## InLuRb2S4 in No. 10
GGA-PBEsol results
harmonic mean of the directional hole effective masses: 0.530 m₀
Voigt–Reuss–Hill shear modulus: 26.17 GPa
Young's modulus (Voigt–Reuss–Hill average): 66.35 GPa
Poisson's ratio (Voigt–Reuss–Hill average): 0.268
v_L (polycrystal): 4.120 km/s